Calculated properties

compound  symmetry  theory  remark  computed band gap, with any spin-orbit shift, less the depth of the self-trapped hole's level [eV]
bismuth dioxide (BiO2)  C2/c  derived from HSE06, and from the study of self-trapping (r2SCAN, with the carrier's self-interaction removed), with any spin-orbit correction  -  1.49
AgF6H4NZn2  Pmn2_1  derived from HSE06, and from the study of self-trapping (r2SCAN, with the carrier's self-interaction removed), with any spin-orbit correction  -  0.72
C18CuK4N18O18Rb13  C2  derived from HSE06, and from the study of self-trapping (r2SCAN, with the carrier's self-interaction removed), with any spin-orbit correction  -  1.59
Mg5Zn14ScO(OH)20F19  P1  derived from HSE06, and from the study of self-trapping (r2SCAN, with the carrier's self-interaction removed), with any spin-orbit correction  -  2.45
Al2Ba6Ga10O25  C2  derived from HSE06, and from the study of self-trapping (r2SCAN, with the carrier's self-interaction removed), with any spin-orbit correction  -  2.07
AlCl6Cs2Cu  C2/c  derived from HSE06, and from the study of self-trapping (r2SCAN, with the carrier's self-interaction removed), with any spin-orbit correction  -  2.51
monoclinic Dy2O3  C2/m  derived from HSE06, and from the study of self-trapping (r2SCAN, with the carrier's self-interaction removed), with any spin-orbit correction  4f levels left out  3.70
Al2MgSe4  Pc  derived from HSE06, and from the study of self-trapping (r2SCAN+rVV10, with the carrier's self-interaction removed), with any spin-orbit correction  -  2.62
CuAl(PO4)F  P-1  derived from HSE06, and from the study of self-trapping (r2SCAN, with the carrier's self-interaction removed), with any spin-orbit correction  -  2.90
Cs2F4O3W  Cmc2_1  derived from HSE06, and from the study of self-trapping (r2SCAN+rVV10, with the carrier's self-interaction removed), with any spin-orbit correction  -  1.90
Zn8(NH2)3(OH)2F11  Pm  derived from HSE06, and from the study of self-trapping (r2SCAN+rVV10, with the carrier's self-interaction removed), with any spin-orbit correction  -  2.96
KHTe2O6F2  P1  derived from HSE06, and from the study of self-trapping (r2SCAN+rVV10, with the carrier's self-interaction removed), with any spin-orbit correction  -  1.21
Nb4O11  P1  derived from HSE06, and from the study of self-trapping (r2SCAN, with the carrier's self-interaction removed), with any spin-orbit correction  -  1.06
Ca2BiTaO6  R3  derived from HSE06, and from the study of self-trapping (r2SCAN, with the carrier's self-interaction removed), with any spin-orbit correction  -  1.87
Ba2F7HMo2O5  P1  derived from HSE06, and from the study of self-trapping (r2SCAN, with the carrier's self-interaction removed), with any spin-orbit correction  -  1.71
Ge4K8O17Zn4  P2_1  derived from HSE06, and from the study of self-trapping (r2SCAN, with the carrier's self-interaction removed), with any spin-orbit correction  -  1.63
F12InNa3Zn4  R3  derived from HSE06, and from the study of self-trapping (r2SCAN+rVV10, with the carrier's self-interaction removed), with any spin-orbit correction  -  1.54
F20Ga9H10O10Tl  P-1  derived from HSE06, and from the study of self-trapping (r2SCAN, with the carrier's self-interaction removed), with any spin-orbit correction  -  1.72
Ba3Li2O8  P-1  derived from HSE06, and from the study of self-trapping (r2SCAN, with the carrier's self-interaction removed), with any spin-orbit correction  -  1.39
BaI2  Fm-3m  derived from HSE06, and from the study of self-trapping (r2SCAN, with the carrier's self-interaction removed), with any spin-orbit correction  -  2.55
F21H16In2KMgN4Zn6  C2  derived from HSE06, and from the study of self-trapping (r2SCAN, with the carrier's self-interaction removed), with any spin-orbit correction  -  1.63
Ge3O8Zn2  P4_332  derived from HSE06, and from the study of self-trapping (r2SCAN, with the carrier's self-interaction removed), with any spin-orbit correction  -  2.76
K2MgO4Ti  I-4  derived from HSE06, and from the study of self-trapping (r2SCAN, with the carrier's self-interaction removed), with any spin-orbit correction  -  3.78
AlCaF4H2Na  P321  derived from HSE06, and from the study of self-trapping (r2SCAN+rVV10, with the carrier's self-interaction removed), with any spin-orbit correction  -  2.04
CaF2H4N2Zn  Cmcm  derived from HSE06, and from the study of self-trapping (r2SCAN, with the carrier's self-interaction removed), with any spin-orbit correction  -  2.67
Cs8N22O2  Pc  derived from HSE06, and from the study of self-trapping (r2SCAN, with the carrier's self-interaction removed), with any spin-orbit correction  -  1.17
Na17Li3H2(CH3)2(CN2)8  P1  derived from HSE06, and from the study of self-trapping (r2SCAN+rVV10, with the carrier's self-interaction removed), with any spin-orbit correction  -  1.91
Na3ScBr6  P21/c  derived from HSE06, and from the study of self-trapping (r2SCAN+rVV10, with the carrier's self-interaction removed), with any spin-orbit correction  -  2.42
O9Ta3Y  Pmc2_1  derived from HSE06, and from the study of self-trapping (r2SCAN, with the carrier's self-interaction removed), with any spin-orbit correction  -  2.33
cryolite-type Cl6Na3Sc  -  derived from HSE06, and from the study of self-trapping (r2SCAN+rVV10, with the carrier's self-interaction removed), with any spin-orbit correction  -  2.78
BBr9Cl6F4GaRb15  R3m  derived from HSE06, and from the study of self-trapping (r2SCAN+rVV10, with the carrier's self-interaction removed), with any spin-orbit correction  -  1.67
barium hydride iodide (BaHI)  P4/nmm  derived from HSE06, and from the study of self-trapping (r2SCAN+rVV10, with the carrier's self-interaction removed), with any spin-orbit correction  -  0.65